DFT results

Crystal	Functional	Calculated band gap [eV]
antiperovskite InCo3N	HSE06	0.00